- SiH3(NMe2) adsorbed on dried amorphous SiO2, with strained, exposed Si and 1.4 free OH per nm², coverage 0.69 per nm², reacted: split into SiC2H8N (on O) and H (on Si), 1 Si-H bond opened: rev-vdW-DF2//r2SCAN+rVV10 (remark: the same calculation in r2SCAN+rVV10 missed its lab check; one small patch, and a learned potential made the glass; the surface is metastable, as it has a lower form; other products may be lower) reactive adsorption energy from the gas (negative if exothermic) -2.97 eV
- XeF2 adsorbed on bare Si(100), with buckled dimers (p(2×2)), coverage 0.85 per nm², reacted: split into Xe (unbound) and 2 × F (on Si), 2 Xe-F bonds opened: r2SCAN+rVV10 (remark: this method missed its lab check) reactive adsorption energy from the gas (negative if exothermic) -8.51 eV